| Crystal | Space group | System | Functional | Remark | Energy of formation [eV per atom] |
|---|---|---|---|---|---|
| Mo₂S₃Te | Cm, no. 8 | two-dimensional (2D) nanosheet, 1 layer | r2SCAN+D3(BJ) | - | -0.76 |
| SnZnAsP | Cc, no. 9 | - | LDA | doubtful: it includes the strain energy of another functional's geometry | -0.16 |
| Al10Sb5PAs4 | P1 | - | PBEsol | - | -0.26 |
| Na3AgC2O6 | P-6m2 | - | r²SCAN | - | -1.62 |